Mn<sub>2</sub>Ni<sub>4</sub>AlGe (R-3m) was studied in r²SCAN, where its magnetic moment per atom equals 1.14 μB/atom.

Ca4P2O (I4/mmm) was studied in HSE06, where its calculated direct gap E<sub>g</sub>^dir equals 2.29 eV.

Within r²SCAN, (H<sub>3</sub>O)CoCl<sub>3</sub> (R3c) is found to have a magnetic moment per atom of 0.00 μB/atom.

ZnCoAl<sub>4</sub>O<sub>8</sub> (F-43m) was studied in r2SCAN+U, where its density ρ equals 4.51 g cm⁻³ and its formation energy with respect to competing phases equals 0 meV atom⁻¹.

Sr<sub>4</sub>Mg<sub>2</sub>PdGe<sub>3</sub> (Immm) was studied in r²SCAN, where its magnetic moment per atom equals 0.00 μB/atom.

Within r²SCAN, Ca<sub>4</sub>Mn<sub>3</sub>O<sub>9</sub> (Cm) is found to have a volume of 11.8 Å^3/atom.

PbBiOSF (Pnma) was studied in r2SCAN+rVV10, where its density ρ equals 8.30 g cm⁻³, its formation energy with respect to competing phases equals 53 meV atom⁻¹ and its atomization energy per atom equals 3.92 eV atom⁻¹.

DySBr (Pmmn) was studied in G0W0@r2SCAN (remark: 4f levels left out), where its smallest vertical quasi-particle gap at the G₀W₀ level with an r²SCAN reference equals 4.64 eV and its smallest vertical gap minus band gap by single-shot GW on r2SCAN orbitals equals 0.00 eV.